Simulation summary

Pd3Pt (R-3m) by r²SCAN (remark: without LO-TO splitting) => highest Γ-point phonon frequency 218 cm-1